First-principles data

crystal  symmetry  case  functional  remark  result
gallium aluminum nitride Ga2Al3N5  No. 139  (001) face, film 10.3 angstroms in thickness  LDA  -  VBM depth below vacuum 5.05 eV
Au3Ag8 intermetallic  No. 12  (100) face, film 13.1 angstroms in thickness  HSE06  -  D(E) averaged from about 0.2 eV below to about 0.2 eV above EF 0.246 states/eV per atom
Cu2SrSiS4  No. 121  -  HSE06  -  mean atomic volume 20.0 Å^3/atom
(010) Ba2SiO2S2 surface  No. 11  film 9.1 angstroms in thickness  HSE06  -  mean NN distance 2.050 Å; slab thickness between the outermost nuclei 7.967 Å; smallest interatomic separation 1.615 Å
vanadium molybdenum antimonide VMoSb4  No. 8  Bi_Sb (next to 2 Mo, 3 Sb and 1 V), on 1 of 24 sublattice sites  PET-OMat-S (machine-learned potential)  -  substitution energy E_sub 0.69 eV
manganese indium tin oxide MnIn2SnO6  No. 146  neutral Mn_i, 40-atom supercell  HSE06  -  D(E) averaged from about 0.4 eV below to about 0.4 eV above EF 0.055 states/eV per atom; spin polarization ratio near the Fermi energy -16.84 %; net magnetic moment of the simulation cell (spin only) 24.55 μ_B; largest local spin magnetic moment μ_spin 4.327 μ_B
CeIr2Sn2  P4/nmm  (100) surface, 8.8 Å film  r2SCAN  -  work function Φ 4.22 eV
potassium lithium indium arsenide K2LiInAs2  No. 64  (110) face, film 4.9 angstroms in thickness  PBEsol+D3(BJ)  doubtful: it includes the strain energy of another functional's geometry  specific surface energy 0.76 J/m^2